α-quartz silicon dioxide in P3221, Al_Si-H_i, charge +1, spin 1/2, about C1 symmetry, nucleus: O with 1 Si at 1.61 Å and 1 Al at 1.69 Å, 2.65 Å from the atom with the most spin
functional: HSE
remark: HSE06, which gave the structure, may spread the hole too far
isotropic ¹⁷O hyperfine coupling a: -15.3 MHz
axial ¹⁷O hyperfine coupling b (A∥ = a + 2b): -40.3 MHz
quadrupole coupling eQVzz/h of ¹⁷O: 5.03 MHz
field-gradient asymmetry η: 0.30
net spin on the atom (in its Voronoi cell): 0.244 electrons
net s spin on the atom (in its PAW sphere): 0.004 electrons

InGaZnO4 in the amorphous phase, In atom (neighbours O at 2.18, 2.20, 2.22, 2.22, 2.25 and 2.32 Å; nearest metal Zn at 3.06 Å; 3.92 Å from the defect) at an O vacancy (charge +1; the missing O was bonded to 2 In and 2 Zn; nearest metals In at 2.1 Å, Zn at 2.4 Å, In at 2.4 Å, Zn at 2.8 Å and Zn at 3.8 Å)
functional: HSE06 on r²SCAN geometries
remark: not checked against measurements; a learned potential made the glass; it may ionize in a larger cell; this method's Ga and In couplings were 30 to 70% too small in two measured radicals; the isotropic part lacks core polarization; this form is never the stable one in HSE06
isotropic ¹¹⁵In hyperfine coupling: 412 MHz
principal ¹¹⁵In hyperfine value (smallest in size): 408 MHz
principal ¹¹⁵In hyperfine value (middle in size): 408 MHz
principal ¹¹⁵In hyperfine value (largest in size): 420 MHz

amorphous HfO2 with 6.7 OH per nm², reaction MoO2Cl2 → MoO2Cl* + Cl* at a full inhibitor layer of trimethoxy(propyl)silane (bound by Si(nPr)(OMe)3 + H* → SiC5H13O2* + CH4O; 2.5 per nm²), 1.19 nm² cell, gas at 10 Pa
functional: transition-state theory on optB88-vdW//r²SCAN+rVV10
remark: not checked against measurements; from a constrained structure, not a true saddle; in the adsorbed product the ligand only bridges to the surface; one patch of a glass that a learned potential made; the product can fall back, so it assumes a further step that takes 1 s; the top may be a constrained point on the way into the layer; with estimated vibrations
log10 of the net rate per site in s⁻¹, ignoring competing reactions (250 °C): -3.7
log10 of the net rate per site in s⁻¹, ignoring competing reactions (400 °C): -5.9
log10 of the net rate per site in s⁻¹, ignoring competing reactions (550 °C): -7.3

amorphous ZrO2 film with TiN(001) top and bottom electrodes, Zr atom (bonded to 6 O at 2.03 to 2.42 Å and 1 N at 2.32 Å; 2.5 Å into the amorphous ZrO2 from the electrode's outer plane) in a stack
functional: r²SCAN ΔSCF
remark: atoms' shifts narrowly missed their lab check; one small model of the interface; the stack has a lower, rebuilt form; a final state screened by an electron from the metal, up to 1 eV under the poorly screened one; the oxide's binding energies are probably too high
difference of the Zr 3d binding energy from that of gaseous ZrF4 (the solid's counted from the Fermi level, and the gas's from the vacuum level): -9.07 eV

nickel monoaluminide (NiAl) in Pm-3m, freestanding [110]-oriented nanowire, 1.15 nm in diameter,, 36-atom Al18Ni18 repeat unit
functional: PBEsol on rescaled r²SCAN geometries
remark: not checked against measurements
excess energy over the bulk crystal (0 K): 0.602 eV/atom
excess energy per nominal surface area (0 K): 2.37 J/m²

Si0.75Ge0.25(001) channel strained to Si with HfO2/SiO2 as gate dielectric, Si atom (bonded to 2 Si at 2.39 to 2.45 Å and 1 Ge at 2.46 Å; 0.0 Å from the defect's centre; 0.1 Å into the Si0.75Ge0.25 from the Si0.75Ge0.25/SiO2 interface at the channel's upper face) at a Si dangling bond (backed by two Si and one Ge) (charge -1; 0.1 Å into the Si0.75Ge0.25 from the Si0.75Ge0.25/SiO2 interface at the channel's upper face) in a stack
functional: HSE
remark: one small model of the interface; the alloy is an ordered stand-in
intrinsic-atomic-orbital (IAO) charge of Si (ground state): -0.27 e

AlPtLa in Pnma, geometry optimized at the r²SCAN level, axis convention b < a < c
functional: LAK
ballistic conductance per area (across the (111) plane): 0.249 ×10¹⁵ S/m²

MoO2I2 adsorbate on Mo(111)
functional: rev-vdW-DF2
remark: this method missed its lab check; a bond is so stretched that an adsorbate may be little more than its pieces; some starts fell apart, so it may be short-lived
adsorption energy (negative if bound): -7.29 eV
formation energy (against Mo(s), HI(g), H2O(g) and H2(g)): -7.86 eV

diamond cubic silicon, F_i, charge state -1
functional: HSE06 (partly with r²SCAN force constants) + T-matrix
remark: not checked against measurements
resonant phonon-scattering frequency: 2.9 THz

C54-titanium disilicide, Ga_Ti-v_Ti, minimum-energy geometry along the jump path
functional: r²SCAN
remark: not checked against measurements
lowest principal value of the elastic dipole (positive if it expands the crystal): -6.3 eV
middle principal value of the elastic dipole (positive if it expands the crystal): 1.9 eV
highest principal value of the elastic dipole (positive if it expands the crystal): 4.5 eV

reaction of the HF2⁻ ion with GeH(SiH3)2-H (a cluster model of SiGe) in water that breaks the Ge-H bond, extra explicit H2O: 3, etchant: 1 mol/L, pathway: direct, no adduct
functional: r²SCAN-D4/SMD//B3LYP-D4
remark: this method missed its lab check; the change with temperature is unreliable; ωB97M-V's barriers for Ge and SiGe are far above those from measured etch rates
log10 of the Eyring rate per bond in s⁻¹ (80 °C, 1 mol/L of etchant): -6.7

reaction Ru(C6H6)* → Ru(cyclo[CCHCHCHCHCH])* + H* on Ru/Si-terminated CsCl-type RuSi(110)
functional: rev-vdW-DF2
remark: this method missed its lab check
activation barrier from the adsorbed reactant: 1.70 eV

a 4-layer stack of MoS2 in AbA BcB AbA BaB stacking, sites lettered from the bottom, anions in capitals
functional: rev-vdW-DF2
remark: not checked against measurements
lattice constant (fixed at the lone layer's): 3.163 Å
interlayer binding energy (per interface): 22.69 meV/Å²
electrostatic potential step (vacuum above minus below): 0.0 mV
out-of-plane 2D polarization (positive upward): 0.000 pC/m

4H-silicon carbide in P63mc, N_C-N_i, 4H polytype, charge 0, Cs symmetry, local vibrational mode: the highest of 5, shared by the defect's N and N
functional: PBEsol at r²SCAN's lattice
harmonic wavenumber: 1224 cm-1

stack of SiO2 on relaxed Si0.25Ge0.75(001), the stack's interface 2
functional: TASK
remark: one small model of the interface; the alloy is an ordered stand-in; the same calculation in HSE06 missed its lab check
valence band offset (VBM of Si0.25Ge0.75 less that of amorphous SiO2): 4.14 eV
conduction band offset (CBM of amorphous SiO2 less that of Si0.25Ge0.75): 3.54 eV

clean (100) surface of TiN, surface Ti atom (bonded to 5 N, and to O of the adsorbate; 0.1 Å below the adsorbate-free surface's top heavy atom) beside intact adsorbed EtOH, θ = 0.86 nm⁻²
functional: PBEsol ΔSCF on r²SCAN+rVV10 geometries
remark: its lab check passed, but had no case like this
core-level Ti 2p3/2 binding-energy shift (relative to the substrate's own line): 0.13 eV

Si2ON2 in Cmc21, Pd on Si's site
functional: G₀W₀@r²SCAN + r²SCAN relaxation energies
remark: less sure for a partly filled d or f shell; an unsure finite-size correction; the host's gap may be too narrow; not converged with the cell's size; not checked against measurements
transition level above valence band (-2/-3): 5.37 eV
transition level above valence band (-3/-4): 6.22 eV

the gas-phase reaction Fe(acac)3 + HF → FeF(acac)2 + Hacac, acac: acetylacetonato
functional: r²SCAN-D4//ωB97M-V
remark: not checked against measurements; a ground state's spin is unsure; the barrier from the reactants' complex may be much higher
activation enthalpy at 298 K (one step, from separated reactants): 19.3 kJ/mol

InAs:S (F-43m, N_S = 5.6×10²⁰ cm⁻³, 3.12% of As sites), periodically arranged neutral impurities, cell dimensions from r2SCAN+rVV10 for the undoped crystal, no spin-orbit interaction
functional: r²SCAN
remark: not checked against measurements
shift of the valence band edge on doping (aligned at the host's cores): -0.070 eV
spectral weight kept by the valence band edge: 97 %
share of the valence band edge on S: 1.1 %
shift of the conduction band edge on doping (aligned at the host's cores): -0.099 eV
spectral weight kept by the conduction band edge: 98 %
share of the conduction band edge on S: 1.4 %

gas-phase reaction Al(acac)3 + HF → AlF(acac)2 + Hacac, acac: acetylacetonato
functional: PBE0-D3(BJ)
remark: not checked against measurements
reaction enthalpy at 298 K: 13.6 kJ/mol
reaction entropy at 298 K and 1 bar: 73 J/(mol K)

aqueous [Pb(C2H4NO2)(H2O)3]⁺, roughly square pyramidal, singlet, ligand bound by 1 amine N and 1 carboxyl O; ligand, in any protonation state: glycinate
functional: ωB97M-V/SMD//B3LYP-D4 with no outer waters
HOMO energy: -9.989 eV
LUMO energy (may be a diffuse state): 0.616 eV
continuum solvation energy: -417.4 kJ/mol
dipole moment (about the center of mass): 14.53 D

tungsten disilicide (WSi2) in I4/mmm, freestanding [001]-oriented nanowire, 0.63 nm in diameter,, wire stoichiometry W6Si12, 18 atoms in the 1D unit cell, temperature 300 K, axial current flow
functional: r²SCAN
remark: not checked against measurements
ballistic conductance: 2.92 G₀
ballistic conductance per cross-sectional area: 0.730 ×10¹⁵ S/m²
ratio to the bulk's ballistic conductance per area: 5.42
ratio to the bulk's conductivity (at the same constant relaxation time): 2.76

wurtzite gallium(III) nitride in P63mc, Si_N, spin magnetic moments of 1 and 0 μB in charge states 0 and -1, respectively
functional: DD-r²SCAN
remark: such values missed their lab check
vertical emission energy if radiative (electron capture at charge 0): 1.13 eV
vertical photoionization energy (electron release from charge -1): 2.22 eV
vertical emission energy if radiative (hole capture at charge -1): 1.47 eV
vertical photoionization energy (hole release from charge 0): 2.56 eV

Cl/Si0.5Ge0.5(100)-(2×1) (two Cl per dimer, one on each atom), reaction Si2H6 → SiH2(SiH3)* + H* (opening one of the surface's Si-Ge bonds), supercell area of 1.22 nm²
functional: HSE06-D3(BJ)//r²SCAN+rVV10
remark: r2SCAN+rVV10 missed its lab check on barriers; a lower path may exist; a lower, reacted state exists; one random arrangement of the alloy
activation barrier (from the adsorbed state): 1.88 eV

α-AlF3(01-12), 5c site, reaction Al* + F* + CH4(g) → Al(CH3)* + HF(g) at a top Al atom (originally bonded to 5 F), cell area 1.92 nm²
functional: rev-vdW-DF2//r²SCAN+rVV10
remark: not checked against measurements; a state may be metastable
reaction energy of the ligand's uptake: 2.73 eV

hexagonal lanthana, F_O-v_O, minimum-energy geometry along the jump path
functional: HSE
remark: the pair may not be bound; a rival form or path lies close; not checked against measurements
relaxation volume (charge +3, Fermi level at the valence band top): 8.6 Å³
relaxation volume (charge +3, Fermi level at the conduction band bottom): 11.1 Å³

AbbA BaC structure of the antiparallel (AP) bilayer with PtSe2 above GaSe, registry given bottom first, anions in caps, strained to a shared lattice constant a
functional: HSE06-D3(BJ) on r²SCAN+rVV10 geometries
remark: not checked against measurements
electrostatic potential step (vacuum above minus below): -84.0 mV

adsorbate-free AlN(11-20), neutral Y atom on Al's site, simulation cell of area 1.07 nm²
functional: HSE06-D3(BJ)//r²SCAN+rVV10
remark: its k-points omit Γ, so the gap may be too wide
calculated gap of the thin slab with its surface states (with Y in the third atomic layer): 4.69 eV
highest occupied level of the slab (with Y in the third atomic layer, relative to vacuum): -6.46 eV
lowest unoccupied level of the slab (with Y in the third atomic layer, relative to vacuum): -1.78 eV
calculated gap of the thin slab with its surface states (with Y in the fourth atomic layer): 4.62 eV
highest occupied level of the slab (with Y in the fourth atomic layer, relative to vacuum): -6.46 eV
lowest unoccupied level of the slab (with Y in the fourth atomic layer, relative to vacuum): -1.84 eV

polar orthorhombic (Pca21) ZrO2 with Al on 6.25% of the cation sites and compensating vacancies on 1.56% of the O sites, (111) film, in-plane biaxial strain +1%, a single quasi-random Zr30Al2O63 configuration
functional: r²SCAN
remark: not checked against measurements
mean static permittivity (at fixed strain): 29.4
static permittivity normal to the film (at fixed strain): 30.9
mean optical permittivity: 4.90
static permittivity along the long axis a (at fixed strain): 21.6
static permittivity along b (at fixed strain): 31.2
static permittivity along the polar axis c (at fixed strain): 35.3

oxygen interstitial (O_i) in a-In-Ga-Zn-O with In:Ga:Zn = 2:1:3, charge 0, as a peroxide ion, with O bonded to Zn at 2.01 Å, Zn at 2.01 Å, Zn at 2.05 Å, and O bonded to Zn at 1.92 Å, In at 2.20 Å
functional: r²SCAN
remark: a learned potential made the glass
O-O bond length: 1.478 Å
highest harmonic wavenumber of the defect's atoms, with the host held: 872 cm-1
mean Bader charge of that O: -0.71 e

zinc-blende GaP in F-43m, C on Ga's site
functional: r²SCAN
Bader charge of the C atom (defect charge +1): -0.97 e
Bader charge of the C atom (defect charge 0): -1.37 e
Bader charge of the C atom (defect charge -1): -1.73 e
Bader charge of the C atom (defect charge -2): -1.75 e

hafnium (Hf) in P63/mmc, 1/3[2-1-10](0001) slip
functional: RPBE on r²SCAN geometries
remark: not checked against measurements; the true top may lie between two points
unstable stacking fault energy (also relaxed sideways): 431 mJ/m²